Computed values

Compound	Space group	Theory	Remark	ΔE_f [eV/atom]
Co8W2MoTa	P3m1, No. 156	LAK	doubtful: it includes the strain energy of another functional's geometry	0.39
Al2TeSe4	C2/m, No. 12	r²SCAN+D3(BJ)	-	-0.71